Within r2SCAN+rVV10, CoTiW2S6 (#173) is found to have a net magnetic moment of 0.00 μB/atom. Within r2SCAN+U+rVV10, FeZrF7 (#4) is found to have a net magnetic moment of 0.00 μB/atom. Within r2SCAN, Al3BO6 (Pnma) is found to have a net magnetic moment of 0.00 μB/atom. Within r2SCAN+U, Mn2CrO6 (#136) is found to have a net magnetic moment of 0.00 μB/atom. Li2V3AlC28S8 (#148) was studied in r2SCAN (remark: the magnetic order is undecided), where its net magnetic moment equals 0.09 μB/atom. Mg12Ni3O16 (#139) was studied in r2SCAN+U, where its net magnetic moment equals 0.00 μB/atom. SrZnTe2 (#19) was studied in r2SCAN, where its net magnetic moment equals 0.00 μB/atom. MgBe2AlP3 (#186) was studied in r2SCAN, where its net magnetic moment equals 0.00 μB/atom.